* orthorhombic CoMoP (space group Pnma): DFT (r2SCAN) g(EF) 0.36 per eV per atom
* monoclinic Mo2Ti2C3 (space group C2/m): DFT (r2SCAN) g(EF) 0.45 per eV per atom